Simulation summary

Si: the Si(001) surface with 6 F added, structure df2d05
functional: PBEsol
net change in energy since the start: -2.59 eV